Calculated properties

Compound  Symmetry  Case  Theory  Remark  Result
cubic carbon (C)  Fd-3m  molybdenum substitutional (Mo_C), charge 0, spin 1, about Td symmetry, nucleus: C with 4 C at 1.53 to 1.55 Å, 4.38 Å from the atom with the most spin, mean of 12 alike  PBEsol on HSE06 geometries  -  carbon-13 contact hyperfine coupling 1.01 MHz; axial component b of the carbon-13 hyperfine tensor (A∥ = a + 2b) 0.22 MHz; ∫(ρ↑ − ρ↓) dV over the atom's Voronoi cell 0.001 electrons
4H-SiC  P63mc  Au on Si's site, 4H polytype, charge +1, spin 1, on the hexagonal site of Si, about Cs symmetry, nucleus: C with 4 Si at 1.88 to 1.89 Å, 2.92 Å from the atom with the most spin  PBEsol on HSE06 geometries  the ground state is unsure  carbon-13 contact hyperfine coupling 4.81 MHz; axial component b of the carbon-13 hyperfine tensor (A∥ = a + 2b) 1.81 MHz; ∫(ρ↑ − ρ↓) dV over the atom's Voronoi cell 0.034 electrons
c-boron nitride  -  carbon–magnesium complex (C_B–Mg_B), charge -1, spin 1/2, about C1 symmetry, nucleus: C with 3 N at 1.40 to 1.48 Å, part of the defect and with the most spin  r2SCAN on HSE06 geometries  this charge is never the stable one; in a test radical the isotropic part was over 25% off the all-electron value  carbon-13 contact hyperfine coupling 268 MHz; axial component b of the carbon-13 hyperfine tensor (A∥ = a + 2b) 74.8 MHz
polar orthorhombic hafnia  Pca21  carbon–vacancy complex (C_O–V_O), charge +1, spin 1/2, on the O site with 4 Hf at a mean 2.18 Å and the O site with 4 Hf at a mean 2.18 Å, about C1 symmetry, nucleus: C with 4 Hf at 2.15 to 2.44 Å, part of the defect and with the most spin  PBEsol on HSE06 geometries  this charge is never the stable one; the electron may be partly the host's own  carbon-13 contact hyperfine coupling 39.5 MHz; axial component b of the carbon-13 hyperfine tensor (A∥ = a + 2b) 52.1 MHz; ∫(ρ↑ − ρ↓) dV over the atom's Voronoi cell 0.631 electrons